DFT results

Ti(OMe)4 adsorbed on bare α-Al2O3(0001), molecular adsorption, coverage 0.73 nm⁻²; r2SCAN+rVV10 (remark: not checked against measurements; counts from the monomer, though the vapour can be largely dimers); adsorption energy (negative if bound): -5.47 eV
pristine In–O bond near the a-Al2O3/bixbyite In2O3(001) interface, 0.6 Å into the bixbyite In2O3 from interface 2, total charge 0, reaction: In-O + H2O → In-OH + H-O; HISS (remark: one path at one site in one model; not checked against measurements); E_TS − E(site⁰) − E(H2O, gas): 1.22 eV; ΔE_FS vs. neutral site + H2O(g): 0.91 eV
intermediate in the aqueous cleavage of the Si-C bond of Si(OH)3-CH2CH2SiH3 (a cluster model of SiC or SiCO) by OH⁻, 3 further explicit waters, etchant at 1 mol/L, associative path; at this point: adduct; ωB97M-V/SMD//B3LYP-D4; Wiberg bond order between the central Si and the leaving C: 0.71; IAO charge on the central Si atom: 1.77 e; net atomic charge of the leaving C from IAO population analysis: -0.72 e
uncovered (0001) face of ruthenium, Co atom (in C5H5Co; bonded to 5 C, and to 3 Ru of the surface) of the adsorbed product of the step Co(C5H5)(CO)* → Co(C5H5)* + CO* (earlier: CoCp(CO)2 dissociates at its bond to CO), 0.99 nm⁻² coverage; r2SCAN on r2SCAN+rVV10 geometries (remark: not fully relaxed in its magnetic state; may be in another magnetic state; the product may have lower forms); Bader charge on Co in the ground state: 0.29 e; QTAIM charge of Co in the presence of the core hole, including the hole's charge: 0.19 e; extra electrons in the adsorbate's Bader volumes with the core hole relative to the ground state (overestimate of charge transfer): 1.06
bare a-InGaZnO4 surface, surface O atom (bonded to 3 Zn, and to N of the adsorbate; 1.7 Å below the adsorbate-free surface's top heavy atom) beside reacted NF3 (split into NO (with O from the slab, on O), F (on In and Zn) and 2 × F (on Ga)), 0.86 nm⁻² coverage; HSE06 ΔSCF on r2SCAN+rVV10 geometries (remark: its lab check passed, but had no case like this; one small patch, and a learned potential made the glass; other products may be lower; less sure, as electrons probably drifted into a level that the hole pulls down); E_B(O 1s) (adsorbate-free surface E_vac = 0, calibrated to one experimental line): 537.73 eV; O 1s CLS relative to the substrate component: 1.69 eV
TiSi2(111) (Strukturbericht C54, Si termination) with Ru on one top-plane Si site, indexed with a < b < c; BEEF-vdW on rescaled rev-vdW-DF2 geometries (remark: the same calculation in rev-vdW-DF2 missed its lab check on pure metals; the clean surface is partly reconstructed); E_sub (Ru replacing Si, solid Ru and Si as references): 0.87 eV; E_seg (vs. equivalent site 4.4 Å deep, negative when this site is preferred): -0.17 eV
amorphous In-Zn-O with In:Zn = 1:1, O atom (bonded to 2 In and 2 Zn; 2.96 Å from the defect) at interstitial H (charge -1; as H on metal; nearest metals Zn at 1.7 Å, In at 1.8 Å, In at 3.1 Å, Zn at 3.1 Å and In at 3.3 Å); DFT (r2SCAN) (remark: such values missed their lab check; a learned potential made the glass; usually not the lowest form at this charge; includes a lasting rearrangement of the glass); ¹⁷O C_Q: 1.37 MHz; EFG asymmetry parameter η: 0.39
gas-phase ion-pair dissociation e⁻ + YCl3(OH2) → YCl2(OH2)⁺ + Cl⁻ + e⁻; PBE0-D3(BJ)//ωB97X-D3(BJ) (remark: not checked against measurements); thermochemical threshold at 0 K: 7.68 eV
gaseous ZrO2⁺, doublet, cation of: zirconium dioxide; ωB97X-D3(BJ); Hirshfeld partial charge on zirconium: 1.46 e; algebraically smallest Hirshfeld charge of an individual oxygen atom: -0.31 e; most positive O net atomic charge by Hirshfeld partitioning: -0.15 e; Hirshfeld spin population ρ_spin(Zr): -0.05; lowest Hirshfeld spin population on a single O atom: 0.15; highest Hirshfeld atomic spin density on any O atom: 0.90
initially bare Si(100), with buckled dimers (p(2×2)), after adsorbing 0.8 HBr per nm², reaction HBr(g) → HBr(surface, split or whole), 1.18 nm² cell; HSE06//r2SCAN+rVV10 (remark: r2SCAN+rVV10 missed its lab check on metals); mean reaction energy between zero coverage and this coverage: -2.82 eV
an isolated pair of neutral Rb and Os atoms, lowest electronic state found, spin-unrestricted; scalar-relativistic Hartree-Fock (remark: unlike r2SCAN's); net unpaired electron count at an internuclear distance of 2 Å: 3
beta-Si3N4, B-vacancy pair (B_Si–V_N), charge +1, spin 1/2, on the N site with 3 Si at a mean 1.73 Å, about Cs symmetry, nucleus: N with 3 Si at 1.70 to 1.76 Å, 1.7 Å from the atom with the most spin; PBEsol on HSE06 geometries (remark: this charge is never the stable one); ¹⁴N Fermi contact hyperfine constant: 12.5 MHz; nitrogen-14 anisotropic hyperfine parameter (A∥ − a)/2: 1.82 MHz; ¹⁴N nuclear quadrupole coupling constant: -2.11 MHz; net spin within the atom's Voronoi cell: 0.038 electrons
Al(CH3)I2 adsorbed on the Cu(111) surface; detailed balance with unit sticking on RPBE//rev-vdW-DF2 (remark: the same calculation in rev-vdW-DF2 missed its lab check on binding energies); desorption rate constant at 200 °C, log10(k/s⁻¹): 8.7; desorption rate constant at 300 °C, log10(k/s⁻¹): 10.1; desorption rate constant at 400 °C, log10(k/s⁻¹): 11.0
α-quartz SiO2 in P3221, P-on-O substitution (P_O), spin-polarized, total moment 1 μB at charge state +2 and 2 μB at charge state +1, not the lowest-energy structure but a metastable one at charge state +1; DFT (r2SCAN) (remark: it has rearranged away from the named sites; this method missed its lab check); transition level ε(+2/+1) measured from the VBM: 1.34 eV; transition level ε(+2/+1) measured down from the CBM: 5.27 eV
H interstitial in an amorphous In-Zn mixed oxide (In:Zn = 5:1 by moles of metal), simulation cell of 174 atoms, sample ID 3; DD-PBE0 + transition-state theory with r2SCAN prefactors (remark: a learned potential made the glass; the activation energy is too high, to judge by measurements; corrected for the glass's own relaxation); log D (base 10, D in cm²/s) for the +1 charge state at 100 °C: -15.7; log D (base 10, D in cm²/s) for the +1 charge state at 200 °C: -12.7; log D (base 10, D in cm²/s) for the +1 charge state at 300 °C: -10.7; log D (base 10, D in cm²/s) for the +1 charge state at 400 °C: -9.3
half-Heusler PbAuY, r2SCAN lattice parameters and atomic positions; r2SCAN+SOC (remark: its Fermi surface is small, so slight doping could change this greatly; it has a gap, or nearly one, in some functional, so may be no metal); average Fermi velocity: 2.82 ×10⁵ m/s
two-atom system of uncharged H and Ba in free space, lowest potential curve found, separated-atom asymptote set to zero; scalar-relativistic LDA (remark: not checked against measurements); interaction energy at a separation of 0.6 Å: 91.25 eV; interaction energy at a separation of 0.7 Å: 57.36 eV; interaction energy at a separation of 0.8 Å: 36.49 eV; interaction energy at a separation of 0.9 Å: 23.43 eV; interaction energy at a separation of 1 Å: 15.10 eV; interaction energy at a separation of 1.1 Å: 9.632 eV
the gas-phase dissociation SnH3(OH) → SnH3 + OH; ωB97M-V//ωB97X-D3(BJ) (remark: not checked against measurements); BDE at 0 K: 3.82 eV
gaseous Sn(NMe2), name: (dimethylamido)tin; binary-encounter-Bethe (BEB) theory on Hartree-Fock orbitals with an ωB97M-V threshold (remark: not checked against measurements); maximum total ionisation cross section by electron impact: 12.5 Å²; peak position of the electron-impact ionization cross section: 62 eV
gaseous SiMe2Cl2, name: dichlorodimethylsilane; CCSD(T)//ωB97X-D3(BJ) (remark: not checked against measurements; the ion is at best metastable); E(neutral) − E(anion) at the anion's equilibrium geometry: 2.13 eV
MoO2(CH3)I* + H* → MoO2I* + CH4* on Mo(110); rev-vdW-DF2 (remark: this method missed its lab check; the saddle is only one stage's, and another may be higher; DFT didn't follow the whole path); activation energy relative to the separately adsorbed reactants: 0.71 eV
gas-phase dissociative electron attachment e⁻ + InMe → In + CH3⁻; PBE0-D3(BJ)//ωB97X-D3(BJ) (remark: not checked against measurements); thermochemical threshold at 0 K: 2.22 eV
HCl(ads) → Cl(ads) + H(ads) on Rh(111) at 6.0 nm⁻² N precoverage, A = 1.01 nm²; RPBE//rev-vdW-DF2 (remark: the layer has a lower arrangement that the search missed; the layer rearranges into a lower form than its reference; any barrier to entering the layer is left out); transition-state energy relative to the gas-phase reactant: 0.07 eV
pristine NiSi(010) in the Pnma setting with b as the smallest lattice parameter, O atom (in OH; bonded to H, and to Si of the surface) of reacted acetic acid (split into C2H3O (on Ni and Si) and OH (on Si)), 0.89 nm⁻² coverage; RPBE ΔSCF on r2SCAN+rVV10 geometries (remark: not checked against measurements; the thin slab distorts; the surface is metastable, as it has a lower form; other products may be lower); O 1s CLS with the bare substrate's work function added, vs. gaseous AcOH (O site bonded to H and C): -4.15 eV
gas-phase reaction Ti(NMe2)3(SH) → Ti(NMe2)3 + SH; ωB97M(2)//PBE0-D3(BJ) (remark: not checked against measurements); bond dissociation enthalpy at 298 K: 370.5 kJ mol⁻¹
the gas-phase dissociative electron attachment e⁻ + SiCl2(AsH3) → SiCl(AsH3)⁻ (rearranged) + Cl; CCSD(T)//ωB97X-D3(BJ) (remark: not checked against measurements); thermochemical threshold at 0 K: 0.94 eV
CO⁺ + CoCl(CO)2 + 2e⁻ fragmentation channel of gas-phase CoCl(CO)3 under electron impact; ωB97M-V//ωB97X-D3(BJ) (remark: not checked against measurements; a ground state's spin is unsure); thermochemical threshold at 0 K: 15.03 eV
Pbcn-phase Hf0.5Zr0.5O2 with Sb substituting 6.25% of the cations, compensated by O vacancies at 1.56% of O sites, fully relaxed, single Hf15Zr15Sb2O63 SQS; r2SCAN+rVV10 (remark: not checked against measurements); shortest pseudocubic lattice parameter: 4.982 Å; b_pc (a_pc ≤ b_pc ≤ c_pc): 5.210 Å; longest pseudocubic lattice parameter: 5.661 Å
gas-phase dissociative ionization e⁻ + ZrCp2Cl2 → ZrCp2Cl + Cl⁺ + 2 e⁻; PBE0-D3(BJ)//ωB97X-D3(BJ) (remark: not checked against measurements); thermochemical threshold at 0 K: 17.29 eV
NiLuC2 in Amm2; r2SCAN+SOC (remark: not checked against measurements; the lattice has imaginary phonons at 295 K in one or more functionals); S_F, summed over both spins: 14.5 Å⁻²; average Fermi velocity: 4.95 ×10⁵ m/s; g(E_F), electronic density of states per atom at the Fermi level: 0.221 states/(eV atom)
single Ca atom on freestanding pristine monolayer MoS2 in the 1H phase, at the saddle point for penetration through the sheet; r2SCAN+rVV10; d_⊥ from the sheet mid-plane: 0.00 Å; Bader effective charge of Ca, positive for electron loss: 1.19 e; Ca magnetic moment (Hirshfeld): 0.00 μB; net magnetic moment (spin): 0 μB; d_min(Ca–Mo): 2.31 Å; d_min(Ca–S): 2.44 Å
thermal ALD of IrAl on Al/Ir-terminated IrAl(110) from Ir(EtCp)(cod), then AlH(CH3)2, doses: 10 Pa for 2 s then 100 Pa for 10 s, with 5 s purges, cod: 1,5-cyclooctadiene; a mean-field microkinetic model on rev-vdW-DF2 (worse than guessing on published processes) (remark: this model missed its lab check; the model has no sink for the precursor's carbon, so any that stays limits growth; the cycles deposit an excess of the co-reactant's metal, with solid C favoured; the co-reactant alone keeps depositing its own metal); net areal density of Al atoms added per cycle at 300 °C: 2.3 atoms/nm²; net areal density of Ir atoms added per cycle at 300 °C: 0.00 atoms/nm²; net areal density of Al atoms added per cycle at 400 °C: 150 atoms/nm²; net areal density of Ir atoms added per cycle at 400 °C: 0.00 atoms/nm²